Computed values

r2SCAN run on Mg₄VO₅ [C2/m, no. 12], temperature: 300 finished: 4-phonon to total scattering rate ratio for heat-carrying modes (phonon BTE, r2SCAN, 300 K) = 6.6 %, Λ50 at 300 K (phonon BTE, r2SCAN) = 43.9 nm
r2SCAN run on AgGa₂AsSe₂ [I4̄m2, no. 119], temperature: 300 finished: 4-phonon to total scattering rate ratio for heat-carrying modes (phonon BTE, r2SCAN, 300 K) = 26.1 %, Λ50 at 300 K (phonon BTE, r2SCAN) = 12.4 nm
r2SCAN run on La₂CoO₄ [P4₂/ncm, no. 138], temperature: 300, grain: 50 finished: 4-phonon to total scattering rate ratio for heat-carrying modes (phonon BTE, r2SCAN, 300 K) = 8.8 %, Λ50 at 300 K (phonon BTE, r2SCAN) = 7.6 nm, bulk-normalised phonon thermal conductivity κph/κph,bulk at grain size d = 50 nm and T = 300 K (r2SCAN) = 81.5 %
r2SCAN run on MnIrO₄ [Cmmm, no. 65], temperature: 300 finished: 4-phonon to total scattering rate ratio for heat-carrying modes (phonon BTE, r2SCAN, 300 K) = 3.2 %, Λ50 at 300 K (phonon BTE, r2SCAN) = 71.4 nm